Computed values

SevenNet-0 (machine-learned potential) run on Hf4C2AsSe (P-6m2, No. 187) finished: E_f = -1.13 eV per atom
r²SCAN run on SrB2S4 (Cccm, No. 66) (remark: doubtful) finished: directionally averaged hole effective mass (harmonic mean) = 0.700 m_0
LDA run on Pt2MoS6 (C2/m, No. 12) finished: D(E) averaged from about 0.2 eV below to about 0.2 eV above EF = 0.526 states/eV per atom, DOS spin polarization near EF = 35.26 %, largest on-site spin moment = 0.947 μ_B
HSE06 run on CaPt2GeSi (P4/nmm, No. 129) finished: mean atomic volume = 18.1 A^3/atom